First-principles data

We ran DFT-PBEsol on rhombohedral In₂NSb (#160) and found that its N(E) within ~0.2 eV of E_F is 0.420 states/eV per atom.
We ran GLLB-SC on tetragonal ordered CuIn₀.₅Al₀.₅Se₂ (#82) (uniaxial strain ε = +3% along [100]) and found that its effective mass of electrons is 0.11 m_0.
When cubic Sc₄C₃N (#221) is calculated with DFT-PBEsol (remark: without LO-TO splitting), the highest phonon wavenumber at q = 0 (without LO–TO splitting) is 494 cm-1.
When cubic Li₃Bi (#225) is calculated with DFT-PBEsol, the bulk modulus K is 30 GPa.
When BiSb3Se2Te4 (Cm) (+0.8% biaxial strain in the (001) plane) is calculated with DFT-PBEsol, the ΔE vs. the undeformed cell is 0.634 meV atom⁻¹ and the mean in-plane stress σ_∥ (positive = tensile) is 0.424 GPa.
When hexagonal La₂O₃ (#164) (uniaxial strain ε = -2% along [0001]) is calculated with DFT-PBE, the ΔE vs. the undeformed cell is 2.030 meV atom⁻¹ and the longitudinal stress in uniaxial tension (+) or compression (−) is -1.792 GPa.
We ran DFT-PBEsol on Nb2C (Pnma) (-1.6% uniaxial strain along [010]) and found that its maximum first-shell bond length around niobium is 2.226 Å and its mean lateral strain ε_lat is 0.369 %.
When trigonal HfTiVN₃ (#156) (-0.8% (101̄0) biaxial strain) is calculated with DFT-r2SCAN, the N(E) within ~0.2 eV of E_F is 0.476 states/eV per atom, the ΔE vs. the undeformed cell is 2.466 meV atom⁻¹ and the mean in-plane stress σ_∥ (positive = tensile) is -4.556 GPa.
We ran DFT-PBEsol on trigonal Ga₅AlN₆ (#156) (+2.4% (0001) biaxial strain) and found that its ΔE vs. the undeformed cell is 16.39 meV atom⁻¹ and its mean in-plane stress σ_∥ (positive = tensile) is 9.515 GPa.
We ran PET-OMat-S (machine-learned potential) on monoclinic In₂AlN₃ (#12) and found that its enthalpy of formation is -0.07 eV atom⁻¹.
We ran LAK on LaPtSi (I41md) (remark: doubtful: it includes the strain energy of another functional's geometry) and found that its enthalpy of formation is -1.21 eV atom⁻¹.
When RbAgI2 (P-3m1) is calculated with DFT-PBE, the density is 4.790 g/cm3, the average nearest-neighbor distance is 3.278 Å, the unit-cell parameter a is 4.682 Å, the c is 8.166 Å and the ⟨d⟩ from the I site to its 3 NNs is 3.151 Å.
We ran r2SCAN+D3(BJ) on cubic GeI₄ (#215) and found that its calculated electronic band gap is 1.25 eV.
We ran DFT (LDA) on trigonal ordered Si₀.₅Ge₀.₅ (#156) (uniaxial strain ε = +1% along [11̄00]) and found that its cell volume per atom is 21.0 Å^3/atom.
We ran DFT (LDA) on monoclinic Pt₂NiZn (#12) (using the Pt₂NiCd cell parameters) and found that its N(E) within ~0.2 eV of E_F is 0.973 states/eV per atom, its average band velocity magnitude at E_F is 3.408 10⁵ m/s, its near-E_F spin polarization is -16.70 % and its maximum site-projected spin moment is 0.152 μB.
We ran DFT-r2SCAN on orthorhombic GeHfO₃ (#38) and found that its cell volume per atom is 13.7 Å^3/atom.